DFT results

GaAgAu₂Sc₄ (112̄0) surface [#166], 4.7 Å film by GGA-PBEsol → surface energy 1.27 J/m2
Cs2IrOCl5 [Cmcm], (001) surface, 8.6 Å film by DFT-LDA (remark: doubtful: it includes the strain energy of another functional's geometry) → surface energy 0.16 J/m2
Nb₂LaO₆ (110) surface [#12], 11.0 Å film by HSE (remark: doubtful: it includes the strain energy of another functional's geometry) → surface energy 0.64 J/m2
cadmium oxide (101) surface [#140], 8.0 Å film by DFT-LDA → surface energy 0.84 J/m2 [observed: CdO (Fm-3m): mean surface energy 0.5 J/m² (rough surface enthalpy from heat of dissolution of powder, heat of solution calorimetry)]